Simulation summary

When CuHg(SeO<sub>3</sub>)<sub>2</sub> in P2<sub>1</sub>/c is calculated with DFT (r2SCAN), the distance to the next valence band of its spin is 0.00 eV.
When PrNi2As2 in P4/nmm is calculated with DFT (r2SCAN), the permittivity at 633 nm (ε1) is 2.7 and the permittivity at 633 nm (ε2) is 17.
When KCaTaS<sub>4</sub> in P2<sub>1</sub>/m is calculated with r²SCAN+rVV10, the formation energy is -1.62 eV per atom.
We ran hybrid DFT (HSE06) on Na<sub>2</sub>AuNpO<sub>6</sub> in C2/m and found that its calculated least direct gap is 2.21 eV, its calculated band gap with spin-orbit coupling is 2.08 eV and its calculated least direct gap with spin-orbit coupling is 2.12 eV.